First-principles data

formula & space group & method & ΔE$_{hull}$ [meV/atom] & cohesive energy (E$_{coh}$) [eV per atom] & crystal density [g/cm^3] \\
\hline
C$_{11}$H$_{12}$AgBrN$_{2}$ & P-1 & r2SCAN+rVV10 & 204 & 4.75 & 2.20 \\